Calculated properties

With DFT (r2SCAN), we obtain for ZnO [P3m1] ([11-20] axis strained uniaxially by +2.4%) a direction-averaged hole mass mh (harmonic mean) of 0.559 m0, a median ħω of optical transitions of 7.897 eV, an elastic strain energy of 2.326 meV per atom and an axial stress under uniaxial loading (tensile positive) of 2.683 GPa. As measured, unstrained ZnO (P63mc) has a hole mass of 0.59 m_e (overall value).